Computed values

r²SCAN predicts that an H atom (of a hydroxyl; nearest O at 0.968 and 2.52 Å; its O has Zn at 2.04 Å (which has 4 O), Zn at 2.18 Å (5 O), In at 2.24 Å (5 O)) at interstitial H (charge -1; as a hydroxyl; nearest metals Zn at 2.5 Å, In at 2.7 Å, Zn at 2.7 Å, Ga at 3.0 Å and Zn at 3.2 Å) in low-density a-InGaZnO₄ (ρ = 5.24 g/cm³) (remark: such values missed their lab check, which had only other elements; a learned potential made the glass; metals trap two of the electrons, and in HSE06 such forms are almost never as stable as charge +1; includes a lasting rearrangement of the glass) has a C_Q(²H) of 0.301 MHz and an EFG asymmetry parameter η of 0.02.